Simulation summary

PBEsol on HSE06 geometries gives substitutional Sb neighboring substitutional Pt in Si (charge 0, spin 1/2, about Cs symmetry, nucleus: Si with 3 Si at 2.33 to 2.35 Å and 1 Sb at 2.53 Å, 4.07 Å from the atom with the most spin) (remark: the isotropic part lacks core polarization) a ²⁹Si isotropic hf coupling (A_xx + A_yy + A_zz)/3 of -11.7 MHz and a b(²⁹Si) (A∥ = a + 2b) of -3.57 MHz.
HSE06 hybrid DFT predicts that Si-site Zn in 3C-SiC (3C polytype, charge 0, spin 1, about C3v symmetry, nucleus: Si with 4 C at 1.84 to 1.90 Å, 3.74 Å from the atom with the most spin, mean of 3 alike) (remark: the isotropic part lacks core polarization) has a ²⁹Si isotropic hf coupling (A_xx + A_yy + A_zz)/3 of -1.28 MHz and a b(²⁹Si) (A∥ = a + 2b) of -0.65 MHz.